DFT results

| Crystal | Case | Theory | Remark | Energy of the pre-reaction complex relative to the gas-phase molecule and the bare glass [eV] |
|---|---|---|---|---|
| glassy phosphosilicate network of composition Si₃₂P₄O₇₄ with 0.125 P atoms per Si | reaction P=O + H2 → P(H)-OH of one molecule with one P=O bond, for one 1.45 Å bond taken as typical, with the attacked P fourfold coordinated by O at 1.45, 1.55, 1.58 and 1.58 Å and the doubly bonded O 1-fold coordinated by P | rev-vdW-DF2 on r2SCAN+rVV10 geometries | not checked against measurements; the glass is a bond-switching model | -0.11 |
| ZnSnO₃ (amorphous) | reaction Zn-O + H2O → Zn-OH + H-O of one molecule with one Zn-O bond, at one 1.98 Å bond picked for a low product, with the attacked Zn bonded to 5 O, and the leaving O to 2 Zn and 2 Sn at angles of 94°, 102° and 108° to the bond | r2SCAN on r2SCAN+rVV10 geometries | not checked against measurements; a learned potential made the glass; the search is unsure in glasses with a metal | -0.28 |
| La₂Si₂O₇ (amorphous) | reaction Si-O + H2S → Si-SH + H-O of one molecule with one Si-O bond, attack on Si bonded to 4 O, cleaving one typical 1.66 Å bond to O that bridges 2 Si at 118° | r2SCAN on r2SCAN+rVV10 geometries | not checked against measurements; a learned potential made the glass; other bonds change too; the search is unsure in glasses with a metal | 1.81 |
| low-k organosilicate glass (SiCOH) with a 1:1 CH3:Si ratio (Si₂₂C₂₂O₃₃H₆₆ supercell) | reaction Si-CH3 + HBr → Si-Br + CH4 of one molecule with one Si-CH3 bond, attack at the Si of one SiO2C2 unit, 1.85 Å bond picked for low final-state energy, leaving C attached to 3 H and 1 Si at 111°, 111° and 112° to this bond | rev-vdW-DF2 on r2SCAN+rVV10 geometries | not checked against measurements; the glass is a bond-switching model | -0.31 |
| GeS₂ (amorphous) | reaction Ge-S + HCl → Ge-Cl + H-S of one molecule with one Ge-S bond, attack on Ge bonded to 4 S, cleaving one typical 2.27 Å bond to S that bridges 2 Ge at 82° | PBE0-D3(BJ) on r2SCAN+rVV10 geometries | not checked against measurements; a learned potential made the glass | -0.39 |
| amorphous Si₂₈B₂₄N₅₄C₈H₁₀ cell representing SiBCN with 8 at.% H | reaction B-C + CH3OH → B-OCH3 + H-C of one molecule with one B-C bond, for cleavage of one typical 1.55 Å bond between the attacked B center with 2 N and 1 C ligands and a leaving C shared by 2 B and 2 Si at 99, 111 and 118 degrees to that bond | r2SCAN+rVV10 | not checked against measurements; the glass is a bond-switching model; this glass's gap and easiest reactions may be those of defects | -0.81 |
| LaAlO₃ (amorphous) | reaction Al-O + H2 → Al-H + H-O of one molecule with one Al-O bond, for cleavage of an individual 1.76 Å Al–O bond chosen for a low-lying transition state, target Al bearing 4 O, departing O shared by 1 Al and 3 La at 84°, 123° and 131° to that bond | rev-vdW-DF2 on r2SCAN+rVV10 geometries | not checked against measurements; a learned potential made the glass; other bonds change too; the search is unsure in glasses with a metal | 0.26 |
| amorphous CaMgSi2O6 | reaction Ca-O + NH3 → Ca-NH2 + H-O of one molecule with one Ca-O bond, at one 2.36 Å bond picked as typical, with the attacked Ca bonded to 6 O, and the leaving O to 1 Si, 1 Mg and 1 Ca at angles of 104° and 129° to the bond | PBE0-D3(BJ) on r2SCAN+rVV10 geometries | not checked against measurements; a learned potential made the glass; other bonds change too; the search is unsure in glasses with a metal | -0.51 |